With MACE-MPA-0 (machine-learned potential), we obtain for RhCo3Al4 (space group P4/mmm) (+1.5% uniaxial strain parallel to [001]) an energy relative to the unstrained cell of 1.696 meV/atom and a uniaxial stress, positive in tension of 2.946 GPa.
With DFT-HSE06, we obtain for Ag2Sb2SeS5 (space group Cm) (at 6 GPa) a calculated band gap of 0.00 eV.